We ran PBEsol on Al5P3As2 (Cm) and found that its calculated largest energy gap near the Fermi level is 1.146 eV and its calculated energy separation between the highest filled and lowest empty states is 1.146 eV.

When the (11-20) surface plane of rhombohedral Al2AsSb (R3m) (d_slab = 10.6 Å) is calculated with PBE, the ionization energy is 5.0 eV.

When TiVO4 (I-4m2) is calculated with PET-OMat-S (machine-learned potential), the mean atomic volume is 12 A^3/atom.

We ran PBEsol on a neutral vanadium self-interstitial in tetragonal Zr2V2GeSi (P4mm) (24-atom simulation cell, with respect to the elemental phases) (remark: doubtful) and found that its defect formation energy is 4.3 eV.